Computed values

| Crystal | Symmetry | Theory | net magnetic moment μ [Bohr magnetons per atom] |
|---|---|---|---|
| CdAg2SiSeS3 | Cm, monoclinic | DFT-r2SCAN | 0.00 |
| Zn3GeO5 | P21, monoclinic | DFT-r2SCAN | 0.00 |
| ScZnN | P4/nmm, tetragonal | DFT-r2SCAN | 0.00 |
| L12-ordered AuFe3 | - | DFT-r2SCAN | 2.19 |
| MgMn2Se3 | P63/mcm | DFT-r2SCAN | 0.00 |
| Ta3La2NaO11 | Pn-3, cubic | DFT-r2SCAN | 0.00 |
| Cu2RhSc | F-43m, cubic | DFT-r2SCAN | 0.00 |
| ZnBeGe2Sb4 | I-42m, tetragonal | DFT-r2SCAN | 0.00 |